r²SCAN, against HSE06's band edges gives H in an interstitial position (Hᵢ) in Al₄BiSb₃ (space group I4̄2m) a donor ionisation energy (EC − ED) of 1.05 eV, an acceptor ionization energy ΔEA from the valence band edge of 0.49 eV, a deepest defect transition level, from the nearer of the VBM and CBM of 0.49 eV and an E_f(H_i⁺, EF = E_VBM) of 1.24 eV. r²SCAN+rVV10, against HSE06's band edges predicts that H in an interstitial position (Hᵢ) in Si₃SbBr (space group P3m1) has a donor ionisation energy (EC − ED) of 0.56 eV, an acceptor ionization energy ΔEA from the valence band edge of 0.91 eV, a deepest defect transition level, from the nearer of the VBM and CBM of 0.56 eV and an E_f(H_i⁺, EF = E_VBM) of 0.88 eV. r²SCAN, against HSE06's band edges gives interstitial F in BaNb2O6 (space group C2221) a donor ionisation energy (EC − ED) of 2.50 eV, a deepest defect transition level, from the nearer of the VBM and CBM of 1.94 eV and an acceptor ionization energy ΔEA from the valence band edge of 1.94 eV. r²SCAN+rVV10, against HSE06's band edges gives Te vacancy in RbBa2YTe4 (space group Cmmm) a donor ionisation energy (EC − ED) of 0.07 eV and a deepest defect transition level, from the nearer of the VBM and CBM of 0.87 eV. r²SCAN, against HSE06's band edges predicts that H in an interstitial position (Hᵢ) in AgCuZnSiTe₄ (space group I4̄) has a donor ionisation energy (EC − ED) of 0.84 eV, an acceptor ionization energy ΔEA from the valence band edge of 0.47 eV, a deepest defect transition level, from the nearer of the VBM and CBM of 0.47 eV and an E_f(H_i⁺, EF = E_VBM) of 1.29 eV. r²SCAN, against HSE06's band edges predicts that a substitutional Na impurity at the Hg site (Na_Hg) in Hg₂Nb₂O₇ (space group C2/c) has a donor ionisation energy (EC − ED) of 3.02 eV, an acceptor ionization energy ΔEA from the valence band edge of 0.78 eV and a deepest defect transition level, from the nearer of the VBM and CBM of 0.78 eV. r²SCAN, against HSE06's band edges gives F in an interstitial position (Fᵢ) in Ca₂WO₅ (space group P2₁/c) a donor ionisation energy (EC − ED) of 2.56 eV, a deepest defect transition level, from the nearer of the VBM and CBM of 1.66 eV and an acceptor ionization energy ΔEA from the valence band edge of 1.66 eV. r²SCAN+rVV10, against HSE06's band edges predicts that a substitutional Se impurity at the Br site (Se_Br) in LaTeBr (space group Pnma) has a donor ionisation energy (EC − ED) of 2.19 eV, a dopant acceptor ionisation energy from the valence-band edge of 0.80 eV and a deepest defect transition level, from the nearer of the VBM and CBM of 0.80 eV. r²SCAN, against HSE06's band edges predicts that F in an interstitial position (Fᵢ) in AlTiSbO₆ (space group P4₂nm) has a donor ionisation energy (EC − ED) of 1.55 eV, an acceptor ionization energy ΔEA from the valence band edge of 1.80 eV and a deepest defect transition level, from the nearer of the VBM and CBM of 1.55 eV. r²SCAN, against HSE06's band edges predicts that H in an interstitial position (Hᵢ) in thortveitite-type In₂Si₂O₇ has a donor ionisation energy (EC − ED) of 0.34 eV, a deepest defect transition level, from the nearer of the VBM and CBM of 0.34 eV and a formation energy of H_i⁺ at the VBM relative to H₂ gas of -2.17 eV. r²SCAN+rVV10, against HSE06's band edges predicts that H in an interstitial position (Hᵢ) in NaGeB₃ (space group R3̄m) has a donor ionisation energy (EC − ED) of 1.55 eV, an acceptor ionization energy ΔEA from the valence band edge of 1.79 eV, a deepest defect transition level, from the nearer of the VBM and CBM of 1.55 eV and an E_f(H_i⁺, EF = E_VBM) of 0.78 eV. r²SCAN, against HSE06's band edges predicts that H in an interstitial position (Hᵢ) in chalcopyrite CuBSe₂ has a donor ionisation energy (EC − ED) of 1.86 eV, an acceptor ionization energy ΔEA from the valence band edge of 0.53 eV, a deepest defect transition level, from the nearer of the VBM and CBM of 0.53 eV and an E_f(H_i⁺, EF = E_VBM) of 1.53 eV. r²SCAN+rVV10, against HSE06's band edges gives interstitial H in Nb2TeSe3I4 (space group P1) a donor ionisation energy (EC − ED) of 1.37 eV, an acceptor ionization energy ΔEA from the valence band edge of 0.76 eV, a deepest defect transition level, from the nearer of the VBM and CBM of 0.76 eV and a formation energy of H_i⁺ at the VBM relative to H₂ gas of 1.30 eV. a hydrogen-like model (on r²SCAN's band mass) predicts that H in an interstitial position (Hᵢ) in cubic InN (remark: a hydrogen-like estimate) has a donor ionisation energy (EC − ED) of 0.01 eV and a deepest defect transition level, from the nearer of the VBM and CBM of 0.01 eV. r²SCAN, against HSE06's band edges gives N on O's site in BeAl2O4 (space group Fd-3m) a donor ionisation energy (EC − ED) of 6.79 eV, an acceptor ionization energy ΔEA from the valence band edge of 2.93 eV and a deepest-level depth for N of 2.93 eV. r²SCAN+rVV10, against HSE06's band edges predicts that a substitutional N impurity at the O site (N_O) in SiOS₃ (space group P3₁) (remark: relaxed again to a volume 9% smaller than its try's) has a donor ionisation energy (EC − ED) of 3.32 eV, an acceptor ionization energy ΔEA from the valence band edge of 1.31 eV, a deepest defect transition level, from the nearer of the VBM and CBM of 1.31 eV, a defect luminescence band maximum of 1.73 eV and a classical energy barrier to non-radiative capture at the defect of 1.26 eV.